## HfNi9Zn2 in P4/mmm
r²SCAN results
site moments (Hf): -0.06 μB

## Sc6CoAg2 in Amm2
r²SCAN results
site moments (Co): -0.51 μB

## Cd2MnPuO6 in R-3
r2SCAN+U results
site moments (Mn): 2.77 μB
site moments (Pu): 3.51 μB
site moments (O): -0.04 μB

## Co4Zn5 in I4/mmm
r²SCAN results
site moments (Co): 1.70 μB

## Bi2MgRhO6 in P2_1/c
r²SCAN results
site moments (Rh): 0.38 μB

## Ni5Pd2Pt5 in C2/m
r²SCAN results
site moments (Pd): 0.31 μB

## TaFeCo in Imma
r²SCAN results
site moments (Ta): -0.22 μB
site moments (Fe): 2.38 μB
site moments (Co): 1.30 μB

## rutile CrO2
r2SCAN+U results
site moments (Cr): 1.91 μB
site moments (O): -0.16 μB